Ba2O6ScTa (space group No. 123), neutral Sc on the Ta site, calculated in a cell of 40 atoms / DFT-r2SCAN / net spin moment of the cell: 2 μB / largest spin moment on one atom: 0.200 μB
PdPt3Si4Zr2 (space group No. 115), neutral vacancy on the Pd sublattice, vs. pure elements, 40 atoms/cell / DFT-PBEsol / formation energy: 1.36 eV
PbCdSn2Se4 (space group P-1), Sb substituting for Pb, 1 in 4 / DFT-HSE06 / calculated widest gap near the Fermi level: 0.527 eV / calculated gap between filled and empty levels: 0.000 eV
AlIr3V2 (space group No. 123), Cd replacing Al, 1 in every 4 substituted / DFT-HSE06 (remark: doubtful) / substitution energy: 3.29 eV
InSSc2 (space group No. 166) / MACE-MPA-0 (machine-learned potential) (remark: without LO-TO splitting) / highest zone-center phonon: 307 cm⁻¹
MgZr6Bi2 (space group P-62m), (10-10) surface, 13.5 Å film / DFT-r2SCAN / surface energy: 1.42 J/m²
Mg2Pt3Si (space group R-3m) / DFT-r2SCAN / lattice constant a: 5.434 Å / lattice constant c: 11.28 Å
CeGe2Ni2 (space group No. 139) / DFT-PBEsol / formation energy: -0.70 eV per atom